Simulation summary

1. zirconium titanium nitride Zr2TiN3 [I4/mmm, no. 139], (110) slab, film thickness 4.5 Å: DFT-PBE mean nearest-neighbour (NN) spacing 2.163 angstrom, film thickness t from the outermost nuclear positions 2.314 angstrom, minimum nearest-neighbour distance 2.099 angstrom
2. wurtzite ZnSe [P63mc], (10-10) surface, 10.5 Å film: DFT-PBE mean nearest-neighbour (NN) spacing 2.426 angstrom, film thickness t from the outermost nuclear positions 8.591 angstrom, minimum nearest-neighbour distance 2.354 angstrom